the aqueous oxidation of the Si-Ge bond of Si(OSiH3)(GeH3)2-GeH3 (a cluster model of SiGe under its native oxide) by HO2⁻, 3 further explicit waters, etchant at 1 mol/L, multistep oxidation
functional: ωB97M-V/SMD//B3LYP-D4
remark: this method missed its lab check; no saddle was found, so a constrained structure stands in for it
ΔE_elec of TS1 (Si-O formation) vs. separated reactants: -39.7 kJ/mol

α-quartz SiO2, oxygen monovacancy paired with a hafnium atom occupying a silicon lattice site (V(O)–Hf(Si)), charge +1, spin 1/2, about C1 symmetry, nucleus: Si with 3 O at 1.58 to 1.59 Å, with the most spin
functional: HSE
remark: this charge is never the stable one
Voronoi spin population of the atom: 0.437 electrons
s-projected spin magnetization within the atom's PAW sphere: 0.039 electrons
integrated p spin density inside the atomic PAW sphere: 0.078 electrons
d-projected spin magnetization within the atom's PAW sphere: 0.035 electrons

reduced-density amorphous InGaZnO4 (ρ = 5.53 g cm⁻³), Ga atom (neighbours O at 1.85, 1.86, 1.93, 2.01 and 2.18 Å; nearest metal Zn at 2.77 Å; 3.26 Å from the defect) at interstitial H (charge 0; as H on metal; nearest metals Zn at 1.8 Å, Zn at 1.8 Å, Zn at 2.8 Å, Ga at 3.1 Å and Ga at 3.1 Å)
functional: r²SCAN
remark: a learned potential made the glass; the structure isn't a minimum in HSE06; this form is never the stable one in HSE06
s-projected atomic spin population (PAW sphere): -0.002 electrons
p component of the local spin magnetization in the PAW sphere: -0.002 electrons
d spin density integrated over the atom's PAW sphere: 0.002 electrons

NbCl5 adsorbed on bare Ir(111), coverage 0.98 per nm², intact
functional: r²SCAN+rVV10
remark: this method missed its lab check
adsorption energy, negative when adsorption is favourable: -3.24 eV

hydroxylated monoclinic HfO2(-111) surface (2.3 terminal OH/nm², 2.3 bridging OH/nm²), S atom (bonded to H and C, and to Hf of the surface; donating an H bond to O) of intact adsorbed PhSH, coverage 0.76 per nm²
functional: PBEsol ΔSCF on r²SCAN+rVV10 geometries
remark: its lab check passed, but had no case like this
BE(S 2p3/2) relative to E_vac of the surface prior to adsorption (single-line experimental calibration): 168.30 eV

TiN(111), with a full layer of O in the places of the next N, and H on one O in three, surface O atom (bonded to 3 Ti, and to Hf of the adsorbate; 0.1 Å above the adsorbate-free surface's top heavy atom) beside intact adsorbed HfCl4, coverage 1.08 per nm²
functional: r²SCAN on r²SCAN+rVV10 geometries
remark: an idealized termination
initial-state Bader charge of O (no core hole): -1.34 e
final-state partial charge on O from Bader analysis, including the charge of the core hole: -0.84 e

TiB2 [P6/mmm]
functional: optB86b-vdW on r²SCAN geometries
E_form: -1.10 eV per atom
experiment: formation enthalpy -70 kcal/mol, or -1.01 eV/atom (hexagonal)

gaseous CH2=CHCN, name: acrylonitrile
functional: CCSD(T)//ωB97X-D3(BJ)
remark: more diffuse functions might bind the anion more; the ion is at best metastable; a dipole-bound anion wouldn't show in this basis
adiabatic EA: -0.15 eV